First-principles data

According to DFT (LDA), PdCu3As2 (No. 115) has a lattice constant a of 3.764 Å, a lattice constant c of 5.912 Å, a density of 8.859 g/cm³, a mean distance to the nearest neighbour of 2.436 Å and a shortest distance between two atoms of 2.371 Å. According to DFT-PBEsol, a (100)-oriented surface of TaVNbWO8 (No. 44) (10.0-Å-thick slab) has a density of states within about 0.2 eV of the Fermi level of 0.457 states/eV per atom. According to DFT-PBEsol, a neutral native Te interstitial in CdHg5Te6 (No. 1) (24 atoms per supercell) has a largest shift of a host atom of 1.282 Å. According to r2SCAN+D4, a 2D slab of Ga2TeSe (No. 164) (3 layers thick) (remark: doubtful) has an ionization potential of 5.10 eV. At the DFT-PBE level, KRb3Ni2O4 (No. 38) shows an energy of formation of -1.14 eV per atom. At the DFT-PBEsol level, the (010) surface of PtNiSi2 (Pmc21) (5.8 Å film) shows a work function of 4.81 eV. At the optB86b-vdW level, a neutral Sb-on-Te antisite defect (site 5 of 7) in GeBi2Sb2Te7 (No. 156) (36-site supercell, all Δμ = 0 relative to the elemental phases) (remark: doubtful: it includes the strain energy of another functional's geometry) shows a defect formation energy of 1.04 eV. According to DFT (r2SCAN), HfPtBi (No. 107) has a density of states within about 0.2 eV of the Fermi level of 0.427 states/eV per atom and a mean Fermi velocity of 6.823 10⁵ m/s.